Computed values

Compound & Space group & Functional & Result \\
\hline
In4GaBr5 & I4/m & r²SCAN + SOC & valence spin splitting 0.00 meV; valence spin splitting coefficient α 0.00 eV Å; conduction spin splitting 0.00 meV; conduction spin splitting coefficient α 0.00 eV Å \\
VPd5Cu2 & Pbam & r2SCAN & formation energy -0.2 eV per atom \\
NaWF₅ & C2/c & HSE06 & sizes of the largest moments within atomic spheres (W) 0.89 μB \\
TiTa₂W & Fm3̄m & r2SCAN & volume 17 Å³ per atom \\
Ni₂BeSi₂ & P3̄m1 & r2SCAN & volume 11 Å³ per atom \\
K₃TmY₂S₆ & C2/m & r²SCAN+rVV10 & electron density of states mass 1.4 m_e; effective density of conduction states at 300 K 4.2e+19 per cm³; distance to the next conduction band 0.47 eV; hole mass 0.89 m_e; hole density of states mass 1.7 m_e; effective density of valence states at 300 K 5.5e+19 per cm³ \\
TlMnSe2 & R-3m & r2SCAN & states at the Fermi level per eV per atom of its element (Tl 6s) 0.076; states at the Fermi level per eV per atom of its element (Tl 6p) 0.079; states at the Fermi level per eV per atom of its element (Mn 3d) 0.25; states at the Fermi level per eV per atom of its element (Se 4p) 0.41 \\
KCu₂Mg₂V₃O₁₂ & C2/c & r2SCAN & electron density of states mass 22 m_e; effective density of conduction states at 300 K 2.6e+21 per cm³; distance to the next conduction band of its spin 0.52 eV; hole mass 7.1 m_e; hole density of states mass 10 m_e; effective density of valence states at 300 K 8.4e+20 per cm³ \\
HoSe₂ & P4/nmm & r2SCAN & mean Bader charge (Ho) 1.89 e; mean Bader charge (Se) -0.94 e \\
FrSr₂Ta₃O₁₀ & P4/mmm & HSE06 & calculated least direct gap 3.90 eV; calculated band gap with spin-orbit coupling 3.42 eV; calculated least direct gap with spin-orbit coupling 3.76 eV \\
MgPt₂Si₂ & C2/m & r2SCAN & electrons per atom (filled shells, Pt 5d) 9.1; band centre from the Fermi level (filled shells, Pt 5d) -4.45 eV; electrons per atom (filled shells, Si 3p) 3.0; band centre from the Fermi level (filled shells, Si 3p) -4.56 eV \\
CaNi₄Ge₆ & I4̄2m & r2SCAN & plasma frequency 3.73 eV; rms Fermi velocity 4.34 ×10⁵ m/s; resistivity times mean free path 16.6 ×10⁻¹⁶ Ω m²; lowest plasma frequency 3.55 eV; highest plasma frequency 3.82 eV; resistivity times mean free path along best axis 16.1 ×10⁻¹⁶ Ω m² \\